* amorphous TiO2 with 4.1 OH per nm², reaction Hacac → acac* + H* (by O-H scission; Hacac = acetylacetone (enol)), 1.46 nm² cell: rev-vdW-DF2//r2SCAN+rVV10 (remark: not checked against measurements; one patch of a glass that a learned potential made) reaction energy (from the separated reactants to the adsorbed products) -1.09 eV
* model SiOCH: methylated a-SiO2, 2.8 Si-CH3 nm⁻², 1.4 OH nm⁻², reaction O-H* + BuCHCH2 → O-(BuCHCH2·H)* (BuCHCH2 = 1-hexene), supercell area of 1.45 nm²: r2SCAN+rVV10 (remark: not checked against measurements; one patch of a glass that a learned potential made; the slab may have a lower form) reaction energy (from the separated reactants to the adsorbed products) -1.15 eV